gas-phase oxidative-addition reaction [Ir(acac)(CO)] + HBr → [IrH(acac)Br(CO)], acac: acetylacetonate by ωB97X-D3(BJ) => d(Br–H) of the broken bond in the product 2.94 Å, residual Br···H Mayer bond order in the product after cleavage of that bond 0.03, length of the new iridium–bromine bond in the reaction product 2.42 Å, Mayer bond index for the Ir-Br bond formed in the product 0.85, length of the new iridium–hydrogen bond in the reaction product 1.53 Å, Mayer bond index for the Ir-H bond formed in the product 0.97
gas-phase abstraction from SiH2Cl2 by atomic bromine to form SiHCl2 and HBr by ωB97X-D3(BJ) => interatomic distance R(Br-H) of the newly created bond in the second product 1.42 Å, Mayer bond order of the second product's new bromine–hydrogen bond 0.99, Hirshfeld charge of the bromine atom in the second product -0.10 e
bimolecular oxidative-addition reaction between Pt(CH3)2(CO)2(g) and HBr(g) producing PtH(CH3)2Br(CO)2(g) by ωB97X-D3(BJ) (remark: the path may end in a higher isomer of the product) => d(Br–H) of the broken bond in the product 4.11 Å, residual Br···H Mayer bond order in the product after cleavage of that bond 0.13, length of the new platinum–bromine bond in the reaction product 2.55 Å, Mayer bond index for the Pt-Br bond formed in the product 0.60, length of the new platinum–hydrogen bond in the reaction product 1.56 Å, Mayer bond index for the Pt-H bond formed in the product 0.80